crystal  symmetry  system  experiment  theory  remark  result
Ni2CuSn  P4/mmm  P4/mmm order with 33% unlike pairs  -  DFT-PBE  -  ρ_calc 9.125 g cm⁻³; mean nearest-neighbour distance 2.591 Å
SnGaFe6  P-6m2, No. 187  no spin  -  DFT-PBE  doubtful: it includes the strain energy of another functional's geometry  relative energy vs. the run started from ferromagnetic order 429.5 meV per Fe atom
Cd5S3Se2  I-4m2, No. 119  -  -  DFT-PBEsol  -  bulk modulus B 58 GPa
BiPrTe2Cl2  P4mm, No. 99  -  -  PBE+D3(BJ)  -  mean atomic volume 27 Å³/atom
NbKO2S  P4mm, No. 99  +4.5% biaxial strain in the (001) plane  -  HSE06@PBE  -  calculated energy gap 3.4 eV
TiAl2BaO6  P4/mmm, No. 123  -  -  SevenNet-l3i5 (machine-learned potential)  -  E_f -2.5 eV atom⁻¹
PbF2 (lead(II) fluoride)  Fm-3m, No. 225  +3% biaxial strain in the (111) plane  unstrained PbF2 (fluorite, Fm-3m): density = 7.79 g/cm³ (300 K, X-ray density); unstrained PbF2 (β, fluorite, Fm-3m): a = 5.94 Å  DFT-PBEsol  -  lattice parameter a 5.946 Å; ρ_calc 7.766 g cm⁻³; mean nearest-neighbour distance 2.513 Å; shortest F–neighbor distance in the first coordination shell 2.513 Å; maximum distance from F to its first-shell neighbors 2.596 Å; perpendicular strain ε⊥ along the (111) normal -3.328 %
HfGeW2O10  Pmm2, No. 25  -  -  DFT-PBEsol  -  lattice parameter a 3.734 Å; lattice parameter b 7.373 Å; cell length c 6.372 Å; ρ_calc 7.371 g cm⁻³; mean nearest-neighbour distance 1.850 Å; shortest Ge–neighbor distance in the first coordination shell 1.783 Å
HfMoTi2O8  Cmmm  -  -  DFT-HSE06  -  maximum site-projected spin moment 1.044 μB
AuHf2  I4/mmm, No. 139  +1.5% biaxial strain in the (001) plane  -  PET-OMat-S (machine-learned potential)  -  energy relative to the unstrained structure 3.513 meV atom⁻¹; average of the two in-plane principal stresses (tension taken as positive) 1.736 GPa
MoW2O9  Cmmm, No. 65  +1% biaxial strain in the (001) plane  -  MACE-MPA-0 (machine-learned potential)  -  energy relative to the unstrained structure 3.920 meV atom⁻¹; average of the two in-plane principal stresses (tension taken as positive) 3.940 GPa
TaSi  Cmmm, No. 65  -  -  DFT (LDA)  -  bulk modulus B 199 GPa